Simulation summary

Within phonons at Γ and the response to a field (r2SCAN+rVV10), SnRhS (P21/c, no. 14) is found to have a low-frequency dielectric constant used as input to AMSET of 33.1 and an effective polar phonon frequency in energy units of 27 meV.

Within phonons at Γ and the response to a field (r2SCAN+rVV10), TaSr3Sb3O (Pnma, no. 62) is found to have a low-frequency dielectric constant used as input to AMSET of 12.9 and an effective polar phonon frequency in energy units of 20 meV.

ThOTe (P4/nmm) (temperature: 600, bands: hse06, carriers: holes, doping: 19) was studied in phonons at Γ and the response to a field (r2SCAN+rVV10), where its low-frequency dielectric constant used as input to AMSET equals 26.7 and its effective polar phonon frequency in energy units equals 36 meV.

In7AlP8 (F-43m) was studied in phonons at Γ and the response to a field (r2SCAN+rVV10), where its low-frequency dielectric constant used as input to AMSET equals 12.0 and its effective polar phonon frequency in energy units equals 43 meV.

GaLa2N3 (C2/c, no. 15) was studied in phonons at Γ and the response to a field (r2SCAN+rVV10), where its low-frequency dielectric constant used as input to AMSET equals 35.9 and its effective polar phonon frequency in energy units equals 56 meV.

chalcopyrite-type ZnGeP2 was studied in phonons at Γ and the response to a field (r2SCAN+rVV10), where its low-frequency dielectric constant used as input to AMSET equals 12.1 and its effective polar phonon frequency in energy units equals 46 meV.

Within phonons at Γ and the response to a field (r2SCAN), BiCd2O6As (Cmc21, no. 36) is found to have a low-frequency dielectric constant used as input to AMSET of 14.9 and an effective polar phonon frequency in energy units of 40 meV.

Within phonons at Γ and the response to a field (r2SCAN+rVV10), ZnBeTe2 (P-4m2) is found to have a low-frequency dielectric constant used as input to AMSET of 9.3 and an effective polar phonon frequency in energy units of 33 meV.